Task: estimate the DFT (r2SCAN) result for Ir in dilute solid solution in B2 TiRu [Pm3̄m].
Answer: E_sol(Ir_Ru) -2.03 eV, Ru-site substitutional solution enthalpy of Ir at solute saturation -0.12 eV, change in supercell volume on replacing one ruthenium atom with iridium 0.6 Å³ and Ir–vacancy binding energy for Ir on the Ru site 0.22 eV